[vdW-DF-C09] trigonal WVS₂Se₂ [P3m1], As-for-S substitution (next to 3 W), 12.5% As doping: average DOS within approximately ±0.4 eV of the Fermi level = 0.442 states/eV per atom, spin polarisation of the electronic states near the Fermi level = -14.55 %, net magnetic moment of the simulation cell (spin only) = 2.556 μ_B, largest on-site spin moment = 0.681 μ_B
[DFT (PBE)] (110)-oriented FeSi-type PtGa surface, 6.9 Å thick film (remark: doubtful: it includes the strain energy of another functional's geometry): E_surf = 1.0 J/m2